Simulation summary

Q: What does PBEsol give for an ordered alloy with vanadium at a site fraction x = 1/16 on the molybdenum sublattice of Mo (space group Im-3m) (neutral Mo15V cell of symmetry Pm-3m)?
A: The average lattice parameter a referred to the host unit cell is 3.121 Å.